Simulation summary

## Al2InN3 [Cmc21]
DFT-HSE06 results
lattice thermal conductivity in HSE06 at 300 K in the best direction: 68.44 W/(m K)

## CoHo2C [P21/m]
DFT-r2SCAN results
density: 9.14 g/cm³
energy above competing phases: 140 meV/atom
states at Fermi level: 0.56 per eV per atom

## (0001) Rh3Y surface [P63/mmc]
DFT-r2SCAN results
work function: 2.90 eV

## Al2CaP2 [P63/mmc]
AMSET without the carriers' screening of phonons (r2SCAN's bands fitted to HSE06's, with spin-orbit coupling) results
share of polar phonons in the pure crystal's scattering of electrons at 600 K: 90 %
ratio of the best axis's peak power factor with electrons at 600 K by AMSET to the worst axis's at that doping: 18.8
peak power factor with electrons at 600 K by AMSET along the best axis: 55.9 μW/(cm K²)
conductivity with 10¹⁹ electrons per cm³ at 600 K by AMSET: 69 S/cm
mobility with 10¹⁹ electrons per cm³ at 600 K by AMSET: 43 cm²/(V s)

## Pd2MgCa2 [Immm]
DFT-PBEsol results
shear modulus: 27 GPa
Young's modulus: 70 GPa

## AgMg2AlTe4 [I-42m]
HSE06 with spin-orbit coupling results
excess of the least direct gap over the band gap by HSE06 with spin-orbit coupling: 0.00 eV
narrowing of HSE06's band gap by spin-orbit coupling: 0.23 eV

## BeZnO2 [I-42d]
DFT-r2SCAN results
lattice thermal conductivity along a at 300 K by the Boltzmann equation in r2SCAN: 28.08 W/(m K)
lattice thermal conductivity along b at 300 K by the Boltzmann equation in r2SCAN: 28.08 W/(m K)
lattice thermal conductivity along c at 300 K by the Boltzmann equation in r2SCAN: 23.42 W/(m K)
free path beyond which half of the heat is carried at 300 K by the Boltzmann equation in r2SCAN: 154.5 nm
mean lattice thermal conductivity with one isotope of each element at 300 K by the Boltzmann equation in r2SCAN: 28.07 W/(m K)
share of the heat-carrying phonons' scattering that is by four-phonon collisions at 300 K by the Boltzmann equation in r2SCAN: 4.6 %

## Ruddlesden-Popper Sr3Cr2O7 [I4/mmm]
DFT-r2SCAN results
largest atomic moment: 1.59 μB
magnetisation: 0.00 T
size of the spin polarisation at Fermi level: 0.00 %

## Sn2MgO5 [Cmcm]
HSE06 with spin-orbit coupling where it matters, at 300 K results
density-of-states mass of the holes in HSE06: 4.44 mₑ

## Ti6O2N [P-31m]
DFT-r2SCAN results
volume: 12.1 Å³/atom

## Na10SrSn12 [I-43m]
Boltzmann equation in r2SCAN+rVV10 results
mean width of the phonons, as a share of their frequency, at 300 K by the Boltzmann equation in r2SCAN: 4.85 %

## IrBiS [P213]
r2SCAN's bands fitted to HSE06's (with spin-orbit coupling) results
band gap of the bands used, in HSE06 with spin-orbit coupling: 1.23 eV

## VCrB4 [P6/mmm], (10-12) surface
DFT-r2SCAN results
work function: 4.84 eV

## Ga2Sr3P4 [C2/c]
perturbation theory (r2SCAN) results
electronic permittivity, as AMSET was given it: 8.2

## (310) In4La3Ge surface [I4/mcm]
r2SCAN+rVV10 results
surface energy: 1.06 J/m2

## In2TeO6 [P321]
r2SCAN+rVV10 results
energy of formation: -1.66 eV/atom